{"formula": "ZrTaB2", "sg": "Amm2", "xc": "r2SCAN meta-GGA", "mean interband ε2 from 800 to 2500 nm": 15}
{"formula": "Sr2Rh6As5", "sg": "I4/mmm", "xc": "r2SCAN meta-GGA", "mean interband ε2 from 800 to 2500 nm": 27}
{"formula": "TaGeSi", "sg": "P4/nmm", "xc": "r2SCAN meta-GGA", "mean interband ε2 from 800 to 2500 nm": 19}
{"formula": "Ca3MgAu6Ge4", "sg": "Imm2", "xc": "r2SCAN meta-GGA", "mean interband ε2 from 800 to 2500 nm": 28}
{"formula": "Pd2Pt6Zn", "sg": "P4_2/mnm", "xc": "r2SCAN meta-GGA", "mean interband ε2 from 800 to 2500 nm": 66}
{"formula": "BaIrGa3", "sg": "Imma", "xc": "r2SCAN meta-GGA", "mean interband ε2 from 800 to 2500 nm": 20}
{"formula": "UAsTe", "sg": "P4/nmm", "xc": "r2SCAN+rVV10", "mean interband ε2 from 800 to 2500 nm": 19}
{"formula": "Hf2TiPd", "sg": "P4/mmm", "xc": "r2SCAN meta-GGA", "mean interband ε2 from 800 to 2500 nm": 42}